Crystal, Space group, Case, Method, Result
monoclinic Y3Sc3In2N8, Pm, "substitutional Hg on the In site (site 1 of 2), 1-in-4 replacement", r²SCAN, lattice constant a 6.636 Å; lattice constant b 3.341 Å; lattice constant c 9.958 Å; mean distance from the doped site to its 6 nearest neighbours 2.487 Å; change in volume per atom 0.707 %
CrRu2Zn, P4/mmm, "Mg substituting for Zn, 25% Mg", GGA-PBEsol, lattice constant a 2.885 Å; lattice constant c 6.225 Å; mean distance from the doped site to its 14 nearest neighbours 2.777 Å; change in volume per atom 1.247 %
Nb7Fe6 μ phase, -, -, r²SCAN, lattice constant a 4.966 Å; lattice constant c 27.50 Å; density 8.358 g/cm³; mean distance to the nearest neighbour 2.587 Å; shortest distance between two atoms 2.434 Å
Sc2ZnO4 spinel, -, "substitutional S on the O site, x_S = 3.12%", HSE, lattice constant a 8.788 Å; mean distance from the doped site to its 4 nearest neighbours 2.398 Å; change in volume per atom 1.845 %
hexagonal Ba3Sr2Al5Sn, P-6m2, "substitutional Hg on the Al site (4-fold site), 1-in-20 replacement", r²SCAN, lattice constant a 6.004 Å; lattice constant c 11.02 Å; mean distance from the doped site to its 4 nearest neighbours 2.764 Å; change in volume per atom 0.533 %
hexagonal CaRh6As4, P-6m2, "substitutional Bi on the As site (9-fold site), 1-in-12 replacement", r²SCAN, lattice constant a 7.305 Å; lattice constant c 3.785 Å; mean distance from the doped site to its 9 nearest neighbours 2.677 Å; change in volume per atom 2.463 %
tetragonal RuIrCu2Al8, P422, "substitutional Zn on the Cu site (next to 8 Al and 2 Ru), 1-in-8 replacement", r²SCAN, lattice constant a 5.989 Å; lattice constant c 5.062 Å; mean distance from the doped site to its 10 nearest neighbours 2.583 Å; change in volume per atom 0.174 %
cubic Ti3Zn3N, Fd-3m, "substitutional B on the N site, 1-in-4 replacement", r²SCAN, lattice constant a 11.46 Å; mean distance from the doped site to its 6 nearest neighbours 2.191 Å; change in volume per atom 1.589 %
Li2TeI6, -, nanosheet, GGA-PBEsol, lattice constant a 7.202 Å; height between the outermost atoms 3.385 Å
hexagonal BaMn2Al9, P6/mmm, -, GGA-PBEsol, lattice constant a 8.083 Å; lattice constant c 3.871 Å
Ta2NbGa2, P4/mbm, "Ti substituting for Ta, 1 in 12", r²SCAN, lattice constant a 6.879 Å; lattice constant c 3.491 Å; mean distance from the doped site to its 6 nearest neighbours 2.657 Å; change in volume per atom -0.102 %
tetragonal AgCuIn2Te4, I-42m, "substitutional Zn on the Ag site, 1-in-4 replacement", r²SCAN, lattice constant a 6.398 Å; lattice constant c 12.59 Å; mean distance from the doped site to its 4 nearest neighbours 2.703 Å; change in volume per atom 0.333 %